Relaxed structures from a DFT study of the gas-phase addition RuO4 + NH3 → RuO3(NH2)(OH)

They can include metastable forms and fragments. Learned potentials proposed many of the starting structures.

A free molecule (3 H, 1 N, 4 O and 1 Ru atoms, triplet), relaxed in ωB97X-D3(BJ):
9
pbc="F F F"
Ru 0.087 0.481 0.421
N -1.237 -0.542 -0.458
H -0.928 -1.471 -0.721
H -1.792 -0.09 -1.173
O 1.049 -1.149 0.211
H 2.003 -0.987 0.247
O -0.534 1.846 -0.558
O 1.688 1.251 0.054
O -0.336 0.66 1.978

A free molecule (3 H, 1 N, 4 O and 1 Ru atoms, singlet), relaxed in ωB97X-D3(BJ):
9
pbc="F F F"
Ru 0.097 0.515 0.404
N -1.232 -0.536 -0.458
H -0.91 -1.465 -0.704
H -1.78 -0.1 -1.188
O 1.036 -1.14 0.195
H 1.992 -0.992 0.227
O -0.613 1.83 -0.55
O 1.731 1.201 0.112
O -0.322 0.688 1.964
